{"compound": "Dy3NiGe2", "space_group": "Pnma", "method": "r²SCAN, for the best-conducting or the mean polarisation", "remark": "above a zero of ε1 at 0.47 eV that is too damped to count", "lowest plasmon energy for the electric field along the most conductive direction or averaged over directions [eV]": 14.98}
{"compound": "Ba2PbTiO6(110) slab", "space_group": "Pmc2_1", "method": "DFT (r2SCAN)", "E_surf [J/m²]": 1.0}
{"compound": "Pb2ThZrO6", "space_group": "Pmma", "system": "(001) surface", "method": "DFT (r2SCAN)", "E_surf [J/m²]": 0.1}
{"compound": "Pt2BeGa2", "space_group": "P-3m1", "system": "start: r²SCAN", "method": "G₀W₀@r²SCAN", "τe at 2 eV (G₀W₀) [fs]": 16.8, "electron inelastic mean free path λ at 2 eV in the G0W0 approximation [nm]": 12.6, "G0W0 hole lifetime at 2 eV [fs]": 12.3, "hole IMFP at 2 eV (G0W0) [nm]": 5.5, "electron inelastic mean free path λ at 5 eV in the G0W0 approximation [nm]": 2.9}
{"compound": "Pb3MgSe2S2", "space_group": "I4/mmm", "method": "DFT (r2SCAN)", "net spin moment [μ_B/atom]": 0.0}
{"compound": "TaFeAs", "space_group": "F-43m", "system": "temperature: 300", "method": "Boltzmann equation in r²SCAN", "r2SCAN BTE lattice thermal conductivity at 300 K, averaged over x, y and z [W m⁻¹ K⁻¹]": 28.19, "lowest principal lattice thermal conductivity at 300 K from the phonon Boltzmann equation with r2SCAN force constants [W m⁻¹ K⁻¹]": 28.19, "ratio of maximum to minimum directional lattice thermal conductivity at 300 K from the Boltzmann transport equation with the r2SCAN functional": 1.00, "average phonon broadening relative to mode frequency at 300 K from the BTE with the r2SCAN functional [%]": 0.50, "fraction of the phonon thermal conductivity carried by interband tunneling at 300 K (r2SCAN BTE) [%]": 0.00}
{"compound": "Zr2TiB6", "space_group": "P6/mmm", "system": "pair: Ti Zr", "method": "PET-MAD, in a cluster expansion on structures that the potential relaxed and DFT didn't", "proportion of antisites at 1000 K predicted by a cluster expansion of machine learning interatomic potential energies [%]": 8.0, "ordering energy ΔE_ord (CE trained on ML potential energies) [meV/atom]": 21}
{"compound": "CaPdO3", "space_group": "Cmcm", "method": "DD-RSH-CAM with spin-orbit coupling", "theoretical DD-RSH-CAM direct–fundamental gap difference Eg,dir − Eg [eV]": 0.01}
{"compound": "CoNi", "space_group": "Pm-3m", "method": "DFT (r2SCAN)", "net spin moment [μ_B/atom]": 1.3, "measured": "CoNi (Fm-3m): saturation moment per atom 1.2 μB (extrapolated to 0 K and infinite field, magnetic induction)"}
{"compound": "CdZnSbAs(11-1) slab", "space_group": "P2_1/c", "method": "DFT (r2SCAN)", "ionization energy [eV]": 4.2}
{"compound": "CuInTe2(102) slab", "space_group": "I-42d", "method": "r²SCAN+rVV10", "E_surf [J/m²]": 0.5}
{"compound": "AgInSi2As4", "space_group": "I-4", "system": "temperature: 300, grain: 50", "method": "Boltzmann equation in the hybrid HSE06", "HSE06-BTE ⟨κl⟩ at 300 K [W m⁻¹ K⁻¹]": 7.58, "κL along the lowest-κ direction at 300 K (HSE06, BTE) [W m⁻¹ K⁻¹]": 6.63, "lattice thermal conductivity anisotropy ratio κ_max/κ_min at 300 K (BTE, HSE06)": 1.22, "mean ratio of phonon linewidth to phonon frequency at 300 K from the Boltzmann equation with HSE06 force constants [%]": 0.96, "off-diagonal fraction κOD/κL at 300 K from phonon Boltzmann transport at the HSE06 level [%]": 0.98, "directionally averaged HSE06 κL at 300 K with 50 nm grains [W m⁻¹ K⁻¹]": 2.4}
{"compound": "Rb4Pd", "space_group": "P-3m1", "method": "r²SCAN+rVV10", "Drude plasma frequency for E ∥ a [eV]": 3.81, "ωp (E ∥ b) [eV]": 3.81, "ωp,c [eV]": 1.40, "largest principal plasma frequency [eV]": 3.81}
{"compound": "Li2Ba3Fe4As6", "space_group": "C2/m", "method": "DFT (r2SCAN)", "mass per unit volume [g/cm³]": 5.46, "signed distance to the hull of all other phases (positive above) [meV/atom]": -33, "energy of cohesion [eV per atom]": 3.84}
{"compound": "AgCd3", "space_group": "I4/mmm", "method": "DFT (r2SCAN)", "mass per unit volume [g/cm³]": 9.30, "signed distance to the hull of all other phases (positive above) [meV/atom]": 37, "energy of cohesion [eV per atom]": 1.53, "D(EF) [per eV per atom]": 0.32}
{"compound": "Mg2C3", "space_group": "Pnnm", "method": "r²SCANh", "theoretical E_gap [eV]": 2.5}